At the GGA-PBE level, Ba3Zr2S7 (I4/mmm) (-2.4% biaxial strain in the (001) plane) shows an E_strained − E_unstrained of 14.07 meV/atom and a mean in-plane stress (negative in compression) of -3.675 GPa.